Computed values

- BaPd₂SnBi in P2₁/m: r2SCAN+rVV10 volume-normalized absorption cross section of a small nanosphere in water (400–700 nm) 26 μm²/μm³, volume-normalized absorption cross section of a small nanosphere in water (700–1350 nm) 5.9 μm²/μm³